Calculated properties

Calculations on a Ga atom (bonded to 5 O; 3.99 Å from the defect) at an O vacancy (charge 0; the missing O was bonded to 4 In; nearest metals In at 1.6 Å, In at 2.2 Å, In at 2.2 Å, In at 2.6 Å and In at 3.6 Å) in non-crystalline In-Ga oxide of metal composition In:Ga = 2:1 with HSE06 on r2SCAN geometries (remark: such values missed their lab check; a learned potential made the glass) yield a nuclear quadrupole coupling constant C_Q of ⁷¹Ga of -29.2 MHz. With r2SCAN+rVV10//rev-vdW-DF2, we obtain for the dissociation of adsorbed MoF5 into adsorbed MoF4 and F on Zn-precovered Mo(110) (14.3 Zn atoms per nm²) (surface cell area 1.12 nm²) (remark: the same calculation in rev-vdW-DF2 missed its lab check on clean surfaces' barriers; the barrier may be too high, as the path starts above the reactants' lowest state) an Ea from the adsorbed reactant of 0.47 eV, an apparent activation barrier, referenced to the gas-phase reactant of -1.51 eV and a transition-state destabilization relative to the clean surface, both energies referenced to the gas (positive = less stable) of 2.93 eV.